compound, space group, system, method, remark, result
NiWSi, Pnma, (112) surface plane, the study of adsorption in HSE06 (starting from r²SCAN's structures), -, DFT-HSE06 adsorption energy of atomic oxygen -1.366 eV
PbOsSc2, Fm-3m, (110) surface plane, the study of adsorption in HSE06 (starting from r²SCAN's structures), -, DFT-HSE06 adsorption energy of atomic oxygen -2.457 eV
CoHf2Ge2, C2/m, (010) surface plane, the study of adsorption in HSE06 (starting from r²SCAN's structures), -, DFT-HSE06 adsorption energy of atomic oxygen -3.367 eV
Sn3KAs3, Pnma, (001) surface plane, the study of adsorption in HSE06 (starting from r²SCAN+rVV10's structures), -, DFT-HSE06 adsorption energy of atomic oxygen 0.47 eV
Ga2SbAs, I-42d, (102) surface, the study of adsorption in HSE06 (starting from r²SCAN's structures), -, DFT-HSE06 adsorption energy of atomic oxygen 0.93 eV; DFT-HSE06 adsorption energy of atomic sulfur -0.06 eV; difference in adsorption energies (O minus S) at the HSE06 level 0.99 eV
Nb5Si4, P41212, (110) surface plane, the study of adsorption in HSE06 (starting from r²SCAN's structures), -, DFT-HSE06 adsorption energy of atomic oxygen -1.816 eV
CuNiTi, I4mm, (103) surface plane, the study of adsorption in HSE06 (starting from r²SCAN's structures), on one of two sides that nearly tie, DFT-HSE06 adsorption energy of atomic oxygen -2.96 eV; difference in adsorption energies (N minus O) at the HSE06 level 0.41 eV
sulvanite-type Cu3VTe4, P-43m, (100) surface, the study of adsorption in HSE06 (starting from r²SCAN+rVV10's structures), -, DFT-HSE06 adsorption energy of atomic oxygen 1.47 eV; DFT-HSE06 adsorption energy of atomic sulfur 0.52 eV; difference in adsorption energies (O minus S) at the HSE06 level 0.96 eV
Ti3Y5N8, R-3m, (01-12) surface plane, the study of adsorption in HSE06 (starting from r²SCAN's structures), on one of two sides that nearly tie, DFT-HSE06 adsorption energy of atomic oxygen -0.733 eV
AlMg2AgTe4, I-42m, (102) surface plane, the study of adsorption in HSE06 (starting from r²SCAN+rVV10's structures), -, DFT-HSE06 adsorption energy of atomic oxygen 0.79 eV; difference in adsorption energies (O minus S) at the HSE06 level 0.64 eV
MoTa2, I4/mmm, (103) surface plane, the study of adsorption in HSE06 (starting from r²SCAN's structures), -, DFT-HSE06 adsorption energy of atomic oxygen -2.422 eV
TlAsSe3, P21, (001) surface plane, the study of adsorption in HSE06 (starting from r²SCAN+rVV10's structures), -, DFT-HSE06 adsorption energy of atomic oxygen 1.65 eV; DFT-HSE06 adsorption energy of atomic sulfur 0.84 eV; difference in adsorption energies (O minus S) at the HSE06 level 0.81 eV
ZnAlAsSe, R3m, (11-20) surface, the study of adsorption in HSE06 (starting from r²SCAN+rVV10's structures), -, DFT-HSE06 adsorption energy of atomic oxygen 0.25 eV
PtGeSe, Pca21, (010) surface plane, the study of adsorption in HSE06 (starting from r²SCAN+rVV10's structures), -, DFT-HSE06 adsorption energy of atomic oxygen 1.99 eV; DFT-HSE06 adsorption energy of atomic sulfur 0.88 eV; difference in adsorption energies (O minus S) at the HSE06 level 1.10 eV
Ti9ScN9, P-1, (-121) surface plane, the study of adsorption in HSE06 (starting from r²SCAN's structures), -, DFT-HSE06 adsorption energy of atomic oxygen -2.428 eV
YCrB4, Pbam, (211) surface, the study of adsorption in HSE06 (starting from r²SCAN's structures), -, DFT-HSE06 adsorption energy of atomic oxygen -2.56 eV; DFT-HSE06 adsorption energy of atomic sulfur -2.69 eV; difference in adsorption energies (O minus S) at the HSE06 level 0.14 eV